Calculated properties

| formula | case | method | remark | decadic logarithm of the forward rate coefficient in s⁻¹ at 200 °C | decadic logarithm of the forward rate coefficient in s⁻¹ at 300 °C | decadic logarithm of the forward rate coefficient in s⁻¹ at 400 °C | log10 of the backward rate constant in site⁻¹ s⁻¹ at 300 °C and unit coverages |
|---|---|---|---|---|---|---|---|
| the reaction cyclo[CH2CH2CH2CHCHCH]* → chd* + H* on Pt(111) | chd: 1,3-cyclohexadiene | harmonic transition-state theory on rev-vdW-DF2 | this method missed its lab check on barriers | 5.8 | 7.2 | 8.1 | 4.5 |